First-principles data

DFT-r2SCAN predicts that Pt migration by the vacancy mechanism in RuAl (space group Pm-3m) (on Al's site, paired with a vacancy of Al) (remark: this method missed its lab check; a lower, disordered structure isn't counted; a structure wasn't relaxed in its final electronic state; an upper bound; the vacancy wasn't relaxed in its final electronic state) has a Q at fixed vacancy concentration of 2.91 eV.
DFT-r2SCAN predicts that Sn diffusing by the vacancy mechanism in AlNi (space group Pm-3m) (occupying the Al lattice site, associated with a missing Al atom) (remark: this method missed its lab check; an upper bound) has a Q at fixed vacancy concentration of 1.79 eV.
PBEsol on r²SCAN geometries gives In migration by the vacancy mechanism in CuAl2 (space group I4/mcm) (on Al's site, paired with a vacancy of Al) (remark: the same calculation in r2SCAN missed its lab check) a Q at fixed vacancy concentration of 0.51 eV.